Within PBEsol, Sr2PdIn2 in C2/m (remark: without LO-TO splitting) is found to have a highest zone-center phonon frequency of 152 cm⁻¹.
Sc4Ir2Si(0001) surface in R-3m (14.6 Å slab) was studied in vdW-DF-cx, where its density of states within about 0.2 eV of the Fermi level equals 0.561 states/eV per atom.
Within r2SCAN, La2GeMoO8 in I-4 is found to have a lattice constant a of 5.292 Å and a lattice constant c of 11.70 Å.
IrNiCuAl(110) surface in F-43m (8.2 Å slab) was studied in PBEsol, where its density of states within about 0.2 eV of the Fermi level equals 0.722 states/eV per atom.
Zr substituting for In (4-fold site) in In3AlSe6 in Cm (sublattice concentration 1/12) was studied in LDA (remark: doubtful: it includes the strain energy of another functional's geometry), where its substitution energy equals -2.17 eV.
Within r2SCAN-L, a neutral Sn-on-Yb antisite defect (11-fold site) in Yb2Sn in P6_3/mmc (in the tin-rich limit, using a cell of 36 atoms) (remark: doubtful: it includes the strain energy of another functional's geometry) is found to have a formation energy of 0.07 eV.
Within HSE06, a (100) film of V5Mo2 (about 9 Å thick ({332} on the underlying cubic axes), with Cr for the outermost V) is found to have a calculated band gap of 0.00 eV.
Mn3C2(0001) surface in R-3c (6.6 Å slab) was studied in r2SCAN, where its density of states within about 0.2 eV of the Fermi level equals 0.471 states/eV per atom, its spin polarisation near the Fermi level equals -72.41 % and its largest spin moment on one atom equals 2.874 μB.
Within r2SCAN, the (11-20) surface of CuGeAsSe in R3m (5.9 Å film) (remark: doubtful) is found to have a density of states within about 0.2 eV of the Fermi level of 0.456 states/eV per atom.
A neutral Au vacancy in NaAuO2 in Cmcm (simulation box of 48 atoms) was studied in PBEsol, where its net spin moment of the cell equals 2.931 μB and its largest spin moment on one atom equals 0.342 μB.
Within HSE06, a neutral B interstitial in Pd3AuP8 in R-3 (24-atom cell, from the pure elements) (remark: doubtful: it includes the strain energy of another functional's geometry) is found to have a formation energy of 2.44 eV.
BaCu2Si(10-10) surface in P6_3/mmc (10.7 Å slab) was studied in HSE06, where its calculated band gap equals 0.00 eV.
Pt substituting for Ni in RhNiSi2 in P4mm (1 in 8) was studied in MACE-MPA-0 (machine-learned potential), where its substitution energy equals -0.27 eV.
Within PBEsol+D3(BJ), a neutral Te vacancy (site 2 of 2) in Zn5S2SeTe2 in R3m (40-atom cell, from the pure elements) (remark: doubtful: it includes the strain energy of another functional's geometry) is found to have a formation energy of 3.34 eV.
Within PBEsol, a neutral Te-on-Ge antisite defect (site 1 of 4) in Cu2GeTe3 in P1 (24-atom cell, μ_i = μ_i(pure element)) is found to have a formation energy of 1.05 eV.
Within MS2, RuNiAl12 in Amm2 is found to have a density of states within about 0.4 eV of the Fermi level of 0.395 states/eV per atom.
Within PET-OMAD-S (machine-learned potential), La4YSe5 in I4/mmm (remark: without LO-TO splitting) is found to have a highest zone-center phonon frequency of 195 cm⁻¹.
Ta5W4Mo in P4/mmm was studied in r2SCAN+SOC (remark: doubtful: it includes the strain energy of another functional's geometry), where its formation energy equals -0.12 eV per atom.
Within PBEsol, Cd substituting for Ca in CaCuBN in P4/nmm (sublattice concentration 1/8) is found to have a density of states within about 0.4 eV of the Fermi level of 0.263 states/eV per atom.
A neutral Nb vacancy in NbFe2 in Fd-3m (simulation box of 24 atoms) was studied in HSE06, where its density of states within about 0.4 eV of the Fermi level equals 0.494 states/eV per atom, its spin polarisation near the Fermi level equals 27.06 %, its net spin moment of the cell equals 34.34 μB and its largest spin moment on one atom equals 3.054 μB.
Within mBEEF, Cl substituting for Se (site 3 of 3) in SbSe in P-3m1 (1 in 24) (remark: doubtful: it includes the strain energy of another functional's geometry) is found to have a substitution energy of 0.01 eV.
PdAu2Cu2Zn2 in C2/m was studied in PBEsol, where its volume equals 14.1 Å³ per atom.
Within r2SCAN, Zr4NiCu in P4/mcc is found to have a density of states within about 0.4 eV of the Fermi level of 1.114 states/eV per atom.
Sc3Zr in C2/m was studied in r2SCAN, where its lattice constant a equals 6.521 Å, its lattice constant b equals 6.521 Å and its lattice constant c equals 9.651 Å.
Within BEEF-vdW, LaCuGa(10-10) surface in P-62m (12.2 Å slab) (remark: doubtful: it includes the strain energy of another functional's geometry) is found to have a surface energy of 0.99 J/m².
The neutral H interstitial in Al3PAs2 in I-4m2 (simulation box of 30 atoms) was studied in r2SCAN+D3(BJ) (remark: doubtful: the run may have ended in a false, metastable or unconverged electronic or spin state), where its net spin moment of the cell equals 0.001 μB and its largest spin moment on one atom equals 0.000 μB.
Within PBEsol, a neutral B-on-As antisite defect in B8N3P4As in Pmm2 (simulation box of 64 atoms) is found to have a calculated gap between filled and empty levels of 0.114 eV.
Within rMS-RPBEl, Ti4MoCo3 in P4/mmm is found to have a density of states within about 0.4 eV of the Fermi level of 0.973 states/eV per atom.
Within HSE06, the (010) surface of InGaAl3Sb5 in Cm (8.8 Å film) is found to have an ionization potential of 5.15 eV.
Within PBEsol, Mg2RuIn(0001) surface in P6_3/mmc (8.3 Å slab) (remark: doubtful) is found to have a work function of 3.39 eV.
Zn substituting for In (next to 5 Ca, 3 In, 3 Pt and 1 Sn) in Ca2Pt2In3Sn in Cm (dopant: Zn, 16.7%) was studied in HSE06, where its density of states within about 0.4 eV of the Fermi level equals 0.319 states/eV per atom.
Within r2SCAN+rVV10, Mg3HgZn2Te6 in P3m1 is found to have a calculated widest gap near the Fermi level of 1.112 eV and a calculated gap between filled and empty levels of 1.112 eV.